DFT results

At the r2SCAN level, one impact of a neutral 15 eV Ar atom on clean (100) surface of silicon with buckled dimers in a p(2×2) arrangement (at normal incidence, aiming point 0.1 Å from the highest Si atom, line of incidence 0.10 Å from surface Si and 1.82 Å from Si at a depth of 1.4 Å, substrate at 0 K) (remark: not checked against measurements; not converged with the k-mesh; one trajectory, not a mean) shows a total-energy difference, final state (relaxed slab, departed species at rest) minus initial state (undisturbed slab, free projectile) of 1.17 eV.

According to r2SCAN ΔSCF on r2SCAN+rVV10 geometries, a Si atom (in CH3Cl2Si; bonded to C and 2 Cl, and to O of the surface) of reacted SiMeCl3 (split into CH3Cl2Si (on Hf and O) and Cl (on Hf)) on pristine (-111) facet of m-HfO2 (coverage = 0.76/nm2) (remark: its lab check passed, but had no case like this; other products may be lower) has a binding energy Eb of the silicon 2p3/2 level with respect to the vacuum level of the surface without adsorbates (calibrated to one measured line) of 108.26 eV.

At the r2SCAN level, cleavage on the (100) plane of SiC [F-43m] (cut between atomic planes 1.09 Å apart, with Si outermost on one side and C on the other) (remark: may depend on the slab's thickness) shows an unrelaxed W_sep at large separation of 10.685 J m⁻².

At the HSE06//r2SCAN+rVV10 level, the removal of one surface atom as H2O(g) on initially bare monoclinic ZrO2(-111), after adsorbing 10.5 HBr per nm² (1.33 nm² cell) (remark: not checked against measurements; a rebuilt layer, which a real surface needn't reach; an upper bound) shows an E_rem, lowest value among the sites found, any ligands sourced from the surface of 0.31 eV.

At the transition-state theory with Eckart tunneling on PW6B95-D3(BJ)//ωB97X-D3(BJ) level, the gas-phase ligand exchange Rh(Me-amd)(CO)2 + Zn(C2H5)2 → Rh(C2H5)(CO)2 + Zn(Me-amd)(C2H5) (Me-amd: N,N'-dimethylacetamidinate) (remark: not checked against measurements; overstated, as the saddle lies below the reactants) shows a log10(k∞/cm³ molecule⁻¹ s⁻¹) at 100 °C of -16.9, a log10(k∞/cm³ molecule⁻¹ s⁻¹) at 200 °C of -16.8, a log10(k∞/cm³ molecule⁻¹ s⁻¹) at 300 °C of -16.7 and a log10(k∞/cm³ molecule⁻¹ s⁻¹) at 400 °C of -16.6.

According to HSE06 on r2SCAN geometries, an O atom (neighbours Zn at 1.94 Å (which has 4 O), Zn at 2.13 Å (4 O), In at 2.17 Å (4 O), In at 2.17 Å (5 O); 5.19 Å from the defect) at an O vacancy (charge +1; the missing O was bonded to 1 In, 1 Ga and 2 Zn; nearest metals Ga at 2.0 Å, In at 2.1 Å, Zn at 2.7 Å, Zn at 2.8 Å and In at 3.3 Å) in amorphous InGaZnO4 of low density (4.75 g/cm³) (remark: not checked against measurements; a learned potential made the glass; this form is never the stable one in HSE06) has a ¹⁷O isotropic hyperfine coupling constant of -73.0 MHz, a smallest-magnitude ¹⁷O A-tensor principal component of -62.2 MHz, a ¹⁷O hyperfine principal value (intermediate in magnitude) of -62.5 MHz and a principal value of A(¹⁷O) with the largest magnitude of -94.4 MHz.

At the r2SCAN+rVV10//rev-vdW-DF2 level, the loss of one H atom from adsorbed H2O2 to the Mo(110) surface, leaving OOH* and H*, at a CO precoverage of 12.5 per nm² (in-plane cell area 1.12 nm²) (remark: the same calculation in rev-vdW-DF2 missed its lab check on clean surfaces' barriers; the barrier may be far too high, as the path may not begin at the reactant's lowest pose; any barrier to entering the layer is left out; only an estimate, as no saddle converged; a reactant or product has no intact minimum) shows a transition-state level on the energy profile, with the gas-phase reactant as zero of -0.38 eV.

According to transition-state theory with Eckart tunneling on PBE0-D3(BJ)//ωB97X-D3(BJ), the gas-phase reaction of Ir(CH2CHCH2)(CO)2 with CH3OH giving the oxidative-addition product IrH(CH2CHCH2)(CH3O)(CO)2 (remark: the same calculation in ωB97M-V missed its lab check on rates; may be far slower at low pressure) has a log10(k∞/cm³ molecule⁻¹ s⁻¹) at 100 °C of -33.2, a log10(k∞/cm³ molecule⁻¹ s⁻¹) at 200 °C of -29.4, a log10(k∞/cm³ molecule⁻¹ s⁻¹) at 300 °C of -26.8 and a log10(k∞/cm³ molecule⁻¹ s⁻¹) at 400 °C of -24.9.

At the PBEsol on r2SCAN+rVV10 geometries level, a ferroelectric Pca2_1 Hf0.5Zr0.5O2(001) film sandwiched between Zr(0001) electrodes under short-circuit conditions (8 cation planes thick, ordered alloy, hcp Zr strained to fit the film, abrupt single-domain model, polarization counted from cubic fluorite, polarized from bottom to top, with one O moved from the film's outermost layer into the electrode at the top interface, one per 79 Å², neutral cell) (remark: the same calculation in r2SCAN+rVV10 missed its lab check; the electrode is strained by up to 6.6%; an electrode reconstructed) shows an energy to remove that O from the film and insert it into the electrode of -0.43 eV.

At the transition-state theory on HSE06-D3(BJ)//r2SCAN+rVV10 level, the etch step *TiF + HF(g) → *TiF-F + H (on 1 O) (HF splitting its H-F bond) on fluorinated rutile TiO2(110), with 5.2 terminal F and 5.2 bridging F per nm² (1.15 nm² cell) (remark: not checked against measurements; sensitive to the slab's thickness; the surface is metastable, as it has a lower form) shows a common logarithm of the reaction frequency per free site in s⁻¹ at 25 °C, gas supplied at 1 Torr of -16.6, a common logarithm of the reaction frequency per free site in s⁻¹ at 250 °C, gas supplied at 1 Torr of -8.6, a common logarithm of the reaction frequency per free site in s⁻¹ at 600 °C, gas supplied at 1 Torr of -4.2, a log10 of the first-order rate constant in s⁻¹ for reaction of the adsorbed reactant at 25 °C of -10.5 and a log10 of the first-order rate constant in s⁻¹ for reaction of the adsorbed reactant at 250 °C of -1.1.

At the r2SCAN+rVV10//rev-vdW-DF2 level, fluorine loss from adsorbed SiFI3 (SiFI3* → SiI3* + F*) on the Ni/Si-terminated NiSi(010) slab with bulk axes b < a < c (remark: the same calculation in rev-vdW-DF2 missed its lab check; it probably has a faster way to split; only an estimate, as no saddle converged; a reactant or product has no intact minimum) shows a transition-state level on the energy profile, with the gas-phase reactant as zero of -1.17 eV.

According to BEEF-vdW on rescaled rev-vdW-DF2 geometries, inward H transport at the δ-Ni2Si(100) surface terminated by Ni (cell axes with b < a < c, weakest-bound atom of 9.6 H/nm² adsorbed (5 per cell), the other adatoms kept on the surface, from the most stable surface site into the most stable site within the top 2.15 Å) (remark: not checked against measurements; metastable, as a structure with two adatoms bonded lies lower) has an overall activation barrier Ea (not ZPE-corrected) of 1.18 eV.